F_O in the TiN(001)/a-HfO2/TiN(001) stack, 4.5 Å from the electrode's outer plane at interface 1, in the amorphous HfO2, at a site bonded to 3 Hf, 8.6×10¹³ per cm² / DFT-r2SCAN (remark: one site in one model; includes a wider rearrangement of the stack; not checked against measurements) / defect formation energy, E_F set by the metal electrode, μ from the total energies of the F2 and O2 molecules: -0.64 eV
H_O in the Ru(0001)/a-HfO2/Ru(0001) stack, 1.0 Å from the electrode's outer plane at interface 1, at a site bonded to 3 Hf + 1 Ru, 10.5×10¹³ per cm² / DFT-PBEsol (remark: one site in one model; the defect moves or rebonds away from this site; not checked against measurements) / defect formation energy, E_F set by the metal electrode, μ from the total energies of the H2 and O2 molecules: 3.25 eV